Calculated properties

Formula  Functional  Remark  Result
Pd(100) contact to monolayer GaSe  r2SCAN+rVV10  -  unrelaxed work of adhesion 1.26 J m-2; interfacial separation d_int 2.22 Å; WF of the contact 5.19 eV; vacuum-level shift ΔE_vac upon sheet adsorption -0.658 eV
film of Sb₂Te(0001) (P3̄m1) on Pt₂Ge(112̄1) (P6̄2m)  r2SCAN+rVV10  -  ideal work of separation 1.30 J m-2; shortest distance across the interface 2.57 Å; contact potential difference (CPD) -0.816 eV
P63/mmc CuS(0001) on P4/mmm TiAl(101), fit 2  r2SCAN+rVV10  -  ideal work of separation 3.40 J m-2; shortest distance across the interface 2.29 Å; contact potential difference (CPD) -0.695 eV
film of Cu₂GeTe₃(101) (Imm2) on ZnS(111)A (F4̄3m)  r2SCAN+rVV10  this method failed a lab check: work of separation  ideal work of separation 0.887 J m-2
film of Nb₂Se₃(101̄) (P2₁/m) on Al₂O₃(011̄2) (R3̄c)  r2SCAN+rVV10  -  shortest distance across the interface 2.81 Å; interface dipole potential -0.0904 eV
P-1 HfZrO4(101) [baddeleyite (-101)] on Pbcm CaNb2O4(011)  r2SCAN+rVV10 with HSE06 band edges  -  valence band discontinuity ΔEv (positive if higher in HfZrO₄) -3.90 eV; conduction band discontinuity ΔEc (positive if higher in HfZrO₄) -0.621 eV
Ti(0001) on orthorhombic perovskite-structured LaScO₃(100)  r2SCAN+rVV10 with HSE06 band edges  -  n-type SBH 1.15 eV
film of VB₂(101̄1) (P6/mmm) on RbErS₂(101̄4) (R3̄m)  r2SCAN+rVV10  this method failed a lab check: work of separation  ideal work of separation 0.971 J m-2
film of Sn(100) (I4₁/amd) on Nb₃S₄(112̄0) (P6₃/m)  r2SCAN+rVV10  -  ideal work of separation 0.920 J m-2; shortest distance across the interface 2.62 Å; contact potential difference (CPD) -0.521 eV
film of Zn₂PN₃(100) (Cmc2₁) on HfO₂(210) (Pca2₁)  r2SCAN+rVV10  -  ideal work of separation 1.72 J m-2; shortest distance across the interface 1.94 Å; interface dipole potential 0.199 eV
Lu₂O₃(110) (Ia3̄)/CsCl(110) (Pm3̄m)  r2SCAN+rVV10 with HSE06 band edges  -  valence band discontinuity ΔEv (positive if higher in Lu₂O₃) 1.23 eV; conduction band discontinuity ΔEc (positive if higher in Lu₂O₃) 0.354 eV
Cd(0001) on rock salt-structured CaO(110)  r2SCAN+rVV10  this method failed a lab check: a work of adhesion's change between two substrates  ideal work of separation 1.17 J m-2; min(W_sep, 2γ_metal) 0.919 J m-2; angle of contact 0 °
film of Mo(110) (Im3̄m) on Ga₂O₃(100) (C2/m)  r2SCAN+rVV10  -  shortest distance across the interface 2.29 Å; interface dipole potential 0.716 eV
junction between GaN and AlGaN (Al fraction 0.1875) on AlN(0001)  HSE06 + SOC  this method failed a lab check: barrier for holes  valence band discontinuity ΔEv (positive if higher in GaN) 0.148 eV
film of PtSi(011) (Pnma) on AgGaTe₂(110) (I4̄2d)  r2SCAN+rVV10  this method failed a lab check: work of separation  ideal work of separation 0.949 J m-2
film of Sn(110) (I4₁/amd) on HfZrO₄(110) (P1̄) [baddeleyite (110)], lattice match 2  r2SCAN+rVV10  this method failed a lab check: work of separation  ideal work of separation 0.808 J m-2
film of ZnSiN₂(010) (Pna2₁) on Ba₄Sb₂O(001) (I4/mmm)  r2SCAN+rVV10  -  ideal work of separation 1.13 J m-2; shortest distance across the interface 2.74 Å; interface dipole potential 1.19 eV
P6/mmm NbB2(10-11) on P-4m2 InGaAs2(100) [zincblende (110)]  r2SCAN+rVV10  this method failed a lab check: work of separation  ideal work of separation 1.18 J m-2
Pb(100) (Fm3̄m) on top of AlNbO₄(201̄) (C2/m), lattice match 2  r2SCAN+rVV10 with HSE06 band edges  this method failed a lab check: a barrier's change between two metals on one substrate  n-type SBH 2.29 eV; p-type SBH 2.83 eV
junction between SiGe (Ge fraction 0.03125) and SiGe (Ge fraction 0.21875) on Si(110)  HSE06 + SOC  -  conduction band discontinuity ΔEc (positive if higher in Si₀.₇₈₁₂₅Ge₀.₂₁₈₇₅) 0.0489 eV; valence band discontinuity ΔEv (positive if higher in Si₀.₉₆₈₇₅Ge₀.₀₃₁₂₅) -0.205 eV; calculated energy gap of Si₀.₉₆₈₇₅Ge₀.₀₃₁₂₅ 1.09 eV; calculated energy gap of Si₀.₇₈₁₂₅Ge₀.₂₁₈₇₅ 0.938 eV
film of Mg(0001) (P6₃/mmc) on ScAuSn(100) (F4̄3m)  r2SCAN+rVV10  -  shortest distance across the interface 2.54 Å; interface dipole potential -0.166 eV
R-3m Bi2Te2Se(0001) on Fm-3m BaO(100)  r2SCAN+rVV10  -  ideal work of separation 0.386 J m-2; shortest distance across the interface 3.37 Å; interface dipole potential 1.53 eV
In(101) on anti-anatase-structured Mo₂N(101)  r2SCAN+rVV10  -  ideal work of separation 2.03 J m-2; min(W_sep, 2γ_metal) 1.03 J m-2; angle of contact 0 °; equilibrium interface separation deq 1.86 Å
junction between Hg₀.₅Mg₀.₅Se₀.₉₃₇₅Te₀.₀₆₂₅ and In₀.₃₇₅Al₀.₆₂₅As₀.₁₈₇₅Sb₀.₈₁₂₅ on InAs(110)  HSE06 + SOC  this method failed a lab check: barrier for electrons  conduction band discontinuity ΔEc (positive if higher in In₀.₃₇₅Al₀.₆₂₅As₀.₁₈₇₅Sb₀.₈₁₂₅) 0.968 eV
Im-3m Ta(110) on P2/c GdTaO4(010)  r2SCAN+rVV10  -  shortest distance across the interface 2.01 Å; interface dipole potential 0.878 eV
film of Mo₂N(101) (I4₁/amd) on TiSi₂(111) (Fddd), lattice match 2  r2SCAN+rVV10  -  ideal work of separation 4.95 J m-2; shortest distance across the interface 2.45 Å; contact potential difference (CPD) -0.291 eV
film of LaMg₃(100) (Fm3̄m) on Mg(101̄0) (P6₃/mmc)  r2SCAN+rVV10  -  ideal work of separation 1.55 J m-2; shortest distance across the interface 2.88 Å; contact potential difference (CPD) -0.446 eV
film of RbTmS₂(101̄1) (R3̄m) on MoTe₂(0001) (P6₃/mmc), lattice match 2  r2SCAN+rVV10  -  ideal work of separation 0.214 J m-2; shortest distance across the interface 3.46 Å; interface dipole potential -0.878 eV
CdNi on amorphous HfO2  r2SCAN with HSE06 band edges  a learned potential made the glass; doubtful  p-type SBH 4.03 eV
Zr₀.₉Si₀.₁O₂ on a GaN substrate  dielectric-dependent PBE0  a learned potential made the glass  calculated band-gap energy of the gate insulator 5.70 eV
NiSi₂/GaAs(100) Schottky junction  DFT (r2SCAN)  -  interfacial energy 0.394 J m-2
film of SrPd₂(100) (Fd3̄m) on InP(110) (F4̄3m)  r2SCAN+rVV10  this method failed a lab check: work of separation  ideal work of separation 1.69 J m-2